When a Gd atom occupying a Cd lattice site in CdSiP2 [I-42d, no. 122] (substitution level 1/8) is calculated with HSE12 (remark: doubtful), the net spin magnetization integrated over the cell is 7.75 μ_B and the maximum local spin moment is 7.200 μ_B.
When a Li atom occupying a Zn lattice site (site 3 of 5) in Ca2Zn7In [C222, no. 21] (substitution level 1/21) is calculated with HSE12s, the N(E) within ~0.4 eV of EF is 0.379 states/eV per atom.
We ran BEEF-vdW on an Au atom occupying a Pt lattice site in L12 Pt3Ag (substitution level 1/24) (remark: doubtful: it includes the strain energy of another functional's geometry) and found that its substitution energy E_sub is 0.18 eV.
When a neutral Si vacancy in HfTiSi [Pnma] (24-atom cell) is calculated with r2SCAN, the N(E) within ~0.4 eV of EF is 0.896 states/eV per atom.
When a (11-20)-oriented SrMgAg2Ga2 surface [P-3m1, no. 164] (9.0 Å slab) is calculated with r2SCAN (remark: doubtful), the N(E) within ~0.2 eV of EF is 0.481 states/eV per atom.
When a (010)-oriented BaCaCdAs2 surface [Cmc21, no. 36] (8.8 Å slab) is calculated with HSE06, the valence band maximum below the vacuum level is 2.72 eV.
We ran HSE06 on neutral antisite P on the Ga sublattice (site 1 of 4) in Ga6PAs5 [R3, no. 146] (24-atom cell, μi = μi(pure element)) (remark: doubtful: it includes the strain energy of another functional's geometry) and found that its formation energy E_f is 2.99 eV.
When a (110)-oriented BaAgAlH6 surface [F-43m, no. 216] (8.1 Å slab) is calculated with PBEsol, the slab thickness between the outermost nuclei is 7.904 Å and the minimum nearest-neighbour distance is 1.653 Å.